K segregated at the Σ9 (221)[1-10] symmetric tilt grain boundary in fcc Au, A = 0.77 nm² per solute
functional: DFT (r2SCAN)
remark: not checked against measurements
free-surface segregation energy from a substitutional site in bulk Au (negative if bound) (solute at its most stable site on either fracture surface): -2.66 eV